With r²SCAN on HSE06 geometries, we obtain for the Cl_O–Sr_Zr pair in monoclinic O2Zr (net charge -2, electron spin 1/2, host O site with 3 bonds to Zr averaging 2.09 Å, symmetry close to C1) a net spin on all the Cl atoms of 0.01 electrons, a net spin on all the O atoms of 0.28 electrons, a net spin on all the Sr atoms of 0.00 electrons and a net spin on all the Zr atoms of 0.71 electrons.